First-principles data

Co(Me-amd) adsorbed on Si-terminated CoSi2(111), Me-amd: N,N'-dimethylacetamidinate by r²SCAN+rVV10//rev-vdW-DF2 (remark: the same calculation in rev-vdW-DF2 missed its lab check) -> formation energy (against Co(s), CH4(g), NH3(g) and H2(g)) 3.11 eV
tetragonal (P42/nmc) ZrO2 with N on 3.12% of the anion sites and compensating vacancies on 1.56% of the O sites, clamped to the polar phase's (111) plane at +2% biaxial strain, in its own lowest orientation, Zr32O61N2 cell by r²SCAN+rVV10 (remark: the tetragonal cell is distorted, and is tetragonal only on average) -> mean Born effective charge of Zr 5.36 e, mean Born effective charge of O -2.70 e, mean Born effective charge of N -3.33 e
melt-quenched Ti3SiN4 interlayer about 10 Å thick between bcc Mo(110) electrodes, minimum-energy sample out of 3 small ones, bottom layer first, close-packed directions ∥ by LAK + Landauer transport (remark: the same calculation in r2SCAN missed its lab check on sharp joins of pure metals; a learned potential made the glass) -> specific resistance 5.58 fΩ m², mean electron reflection probability 86.2 %, Landauer conductance per area 0.1545 ×10¹⁵ S/m²
gaseous Sb(iPr)Cl2 by PBE0-D3(BJ) -> Sb-C distance (centre to ligand) 2.170 Å, Sb-Cl distance (centre to ligand) 2.352 Å, intrinsic atomic orbital charge on the central Sb 0.94 e, Bader charge on the central Sb 1.38 e
(2×2)-O/Ru(0001) (0.25 ML, hcp hollow), C atom (in C9H9O3Ru; bonded to 2 H, C and Ru; C-C 1.43 Å, C-Ru 2.23 Å) of the adsorbed product of the step Ru(dmbd)(CO)3 → C9H9O3Ru* + H* (Ru(dmbd)(CO)3 dissociates at a C-H bond of one of the diene's methyls; dmbd = 2,3-dimethylbutadiene), 0.99 nm⁻² coverage by PBEsol ΔSCF on r²SCAN+rVV10 geometries (remark: its lab check passed, but had no case like this; the product may have lower forms) -> core-level C 1s binding energy (from the Fermi level, calibrated to one measured line) 283.51 eV
P at the Σ5 (310)[001] symmetric tilt grain boundary in bcc Mo, boundary loaded with 1.27 solute atoms per nm² by RPBE (remark: the same calculation in r2SCAN missed its lab check) -> segregation energy from its most stable site in bulk Mo (negative if bound) (most stable site) -1.56 eV
substitutional Si at the Ni site of the Σ5 (210)[001] symmetric tilt grain boundary in CsCl-type NiAl, solute coverage of one atom per 0.73 nm² by RPBE (remark: not checked against measurements) -> segregation energy from a substitutional site in bulk NiAl (negative if bound) (most stable site) -1.18 eV
hydroxylated Al2O3(0001) facet (alpha phase, bridge-site OH at 15.3 per nm²), etch step *Al + *OH + HCl(g) + H2O(g) → *Al-Cl + H2O(g) + H2O(g) (HCl turning OH into H2O, with H2O as the proton's relay), in-plane supercell area: 1.37 nm2 by r²SCAN+rVV10 (remark: the saddle covers only a later part of the step; the saddle may be that of another motion) -> Bader charge of the reacting Cl atom at the transition state -0.77 e
AsCl2⁺ + Cl + 2e⁻ channel in electron ionization of gaseous AsCl3 by ωB97M-V//ωB97X-D3(BJ) (remark: not checked against measurements) -> thermochemical threshold energy at 0 K 11.75 eV
wurtzite AlN (0001) slab model (space group P63mc, 4 cation layers, no substrate), 2×2 cell, adsorbates: OH⁻ (positive face) and H⁺ (negative face), coverage 3 per 33 Å² on each face by r²SCAN+rVV10 (remark: not checked against measurements; rough, as the bare film leaves this phase) -> energy change from the bare film (per pair of charges put on the faces, taking up H2O, negative if favorable) -3.530 eV
otherwise bare Si(001)-(2×1), reaction Ge2H5* → GeH2* + GeH3* (decomposition of an adsorbed fragment; the group's GeH3 moves to a surface Si atom that is bonded to its site, and its Ge atom bonds to a surface Si atom that is bonded to its site) at neighbouring atoms of two dimers in one row (Si-Ge2H5 and Si-H), 2.36 nm² simulation cell by transition-state theory on r²SCAN+rVV10 (remark: this method missed its lab check on barriers; a state with two lone dangling bonds may have a lower, spin-polarized form) -> log10 of the rate constant of crossing the barrier in s⁻¹ (400 °C) 8.7, log10 of the rate constant of crossing the barrier in s⁻¹ (600 °C) 9.6, log10 of the rate constant of crossing the barrier in s⁻¹ (800 °C) 10.2, log10 of the rate constant of crossing the barrier in s⁻¹ (1000 °C) 10.6
the reactant complex of the gas-phase reaction Si(CH3)3(NHSi(CH3)3) + B(OH)(OSiH3)2 → Si(CH3)3(OB(OSiH3)2) + Si(CH3)3(NH2), singlet; second reactant: a molecular model of boron's hydroxyl; surface modeled: silica by ωB97M-V//ωB97X-D3(BJ) (remark: not checked against measurements) -> enthalpy at 298 K relative to the separated reactants -35.2 kJ/mol
cubic carbon (space group Fd-3m), substitutional Al dopant (Al_{C}), +1 charge state with 2 unpaired e⁻ by HSE06 hybrid DFT (remark: rough, as its spin state depends on the k-points) -> distance from Al to C (the nearest C) 1.75 Å, stretching force constant between Al and C (the nearest C) 30.7 eV/Å², distance from Al to C (the 2nd to 4th nearest C) 1.81 Å, stretching force constant between Al and C (the 2nd to 4th nearest C) 19.7 eV/Å²
H-covered Ge(111) with one adatom bound to each topmost Ge, etch step (*Ge)3GeH + HBr(g) → (*Ge)2GeHBr + *GeH (HBr breaking the Ge-Ge back bond), lateral cell size: 1.25 nm² by r²SCAN+rVV10 (remark: this method missed its lab check on barriers) -> activation barrier (from the adsorbed state) 1.57 eV, transition-state energy (relative to the separated reactants) 1.42 eV, reverse barrier 1.22 eV, overall barrier (largest rise from any state to a later one) 1.57 eV
cleavage of hydrogen from surface-bound CH3CH2CH2, with CH3CHCH2 and H both staying adsorbed, on TaSi2(10-12) terminated by silicon by RPBE//rev-vdW-DF2 (remark: not checked against measurements) -> reaction energy (each species adsorbed separately) 0.54 eV
gaseous BMe2(OSiMe3), name: dimethyl(trimethylsiloxy)borane by binary-encounter-Bethe (BEB) theory on Hartree-Fock orbitals with an ωB97M-V threshold (remark: not checked against measurements) -> total electron-impact ionization cross section at 70 eV 20.3 Å², total electron-impact ionization cross section at 100 eV 19.8 Å², total electron-impact ionization cross section at 200 eV 15.7 Å², total electron-impact ionization cross section at 500 eV 9.22 Å², total electron-impact ionization cross section at 1000 eV 5.58 Å²